Computed values

## Ruddlesden-Popper SrGd2Al2O7
DFT (r2SCAN) results
net magnetic moment: 0.00 μB per atom